DFT-PBEsol run on Co2Pt, (110) film, about 7 Å thick ({100} on the underlying cubic axes) finished: average DOS within approximately ±0.2 eV of the Fermi level = 1.136 states/eV per atom, spin polarisation in the vicinity of the Fermi level = -61.41 %, largest atomic spin magnetic moment = 1.940 Bohr magnetons
DFT-r2SCAN run on MoAl (Fd-3m) finished: average DOS within approximately ±0.2 eV of the Fermi level = 0.246 states/eV per atom
HSEsol run on rhombohedral Hf₂TaSe₆ (R3̄), ultrathin sheet, 1 layer (remark: doubtful) finished: average DOS within approximately ±0.2 eV of the Fermi level = 0.359 states/eV per atom
DFT-PBEsol run on trigonal Ag₄CuIn(112̄0) surface (P3m1), 4.4 Å film (remark: doubtful) finished: average DOS within approximately ±0.2 eV of the Fermi level = 0.349 states/eV per atom